| crystal | space group | system | method | remark | result |
|---|---|---|---|---|---|
| Ba5Sb2O2 | P4/mmm | at 300 K | r²SCAN+rVV10 | - | lattice thermal conductivity (a) 1.1 W/(m K); lattice thermal conductivity (b) 1.1 W/(m K); lattice thermal conductivity (c) 0.91 W/(m K) |
| beta-PrZnPO | - | at 300 K | r²SCAN | - | lattice thermal conductivity within one 100 nm grain (a) 6.4 W/(m K); lattice thermal conductivity within one 100 nm grain (b) 6.4 W/(m K); lattice thermal conductivity within one 100 nm grain (c) 2.7 W/(m K) |
| LiNdTi₂O₆ | Pmc2₁ | - | r²SCAN | - | strongest Raman line 600 cm-1; strongest Raman line percent of area 10; strongest Raman line efficiency 390 ×10⁻⁹ per cm per sr; total Raman efficiency 3800 ×10⁻⁹ per cm per sr; mean electronic permittivity 5.16 |
| Gd₃AuO₆ | P-1 | - | r²SCAN and HSE06 | - | strongest infrared line 309 cm-1; strongest infrared line's intensity 1231 km/mol; total infrared intensity 7554 km/mol; highest polar longitudinal frequency 675 cm-1 |
| YB4 | P4/mbm | electrons | r²SCAN+SOC | The undoped crystal's own electrons and holes change the coefficient by 10 μV/K or more up to 10²¹ per cm³ at 300 K, up to 10²¹ at 600 K and up to 10²¹ at 900 K, and the second set's often at heavier doping and lower temperature too. Those values, of which some even have their sign reversed, hang on the overlap, and on giving electrons and holes the same relaxation time. r2SCAN can close a real gap. HSE06 gives these bands no gap | Seebeck coefficient at 600 K (doping 1e+18 per cm³) 2 μV/K; Seebeck coefficient at 600 K (doping 1e+19 per cm³) 2 μV/K; Seebeck coefficient at 600 K (doping 1e+20 per cm³) 2 μV/K; Seebeck coefficient at 600 K (doping 1e+21 per cm³) -6 μV/K |
| La₂SiO₄Se | Pbcm | - | r²SCAN | - | highest phonon frequency 973 cm-1; highest longitudinal phonon frequency at gamma 966 cm-1; mean phonon frequency 351 cm-1; Debye temperature of the mean phonon frequency 673 K; widest phonon gap 248 cm-1; zero point energy 65.2 meV/atom |
| Mg₃HgS₄ | P-43m | hole transport | r²SCAN+SOC | - | Seebeck coefficient at 900 K (doping 1e+18 per cm³) 831 μV/K; Seebeck coefficient at 900 K (doping 1e+19 per cm³) 632 μV/K; Seebeck coefficient at 900 K (doping 1e+20 per cm³) 434 μV/K; Seebeck coefficient at 900 K (doping 1e+21 per cm³) 239 μV/K |
| Zr₄AlC₂ | Cmcm | - | r²SCAN | - | phonon-limited resistivity at 300 K 38.0 μΩ cm |
| La2InGaO6 | P21/c | at 600 K | r²SCAN | - | cubic forces at classical thermal displacements percent of harmonic 22; four phonon percent of heat carrying phonons scattering 11; tunnelling percent of conductivity 29 |
| Ca₄NF₅ | Immm | at 600 K | r²SCAN | - | lattice thermal conductivity 2.4 W/(m K); isotopically pure lattice thermal conductivity 2.4 W/(m K); lattice thermal conductivity in 100 nm grains 2.2 W/(m K); lattice thermal diffusivity 0.90 mm²/s; isochoric heat capacity 2.68 MJ/(m³ K); heat capacity weighted anharmonic linewidth percent of frequency 6.7 |
| Ba4Nb2O9 | P-3m1 | - | r²SCAN | - | mean electronic permittivity 4.06 |
| CrP₃O₉ | Cc | - | r²SCAN+U | has imaginary modes | most imaginary phonon frequency -21 cm-1; highest phonon frequency 1336 cm-1; highest longitudinal phonon frequency at gamma 1336 cm-1 |